| Formula | Case | Functional | Average electron effective mass [mₑ] | experiment |
|---|---|---|---|---|
| cubic trisilicon tetranitride | -0.75% (001) biaxial strain | r2SCAN+D3(BJ) | 0.38 | Si3N4 (amorphous): electron mass 0.5 m_e (film, approximate value) |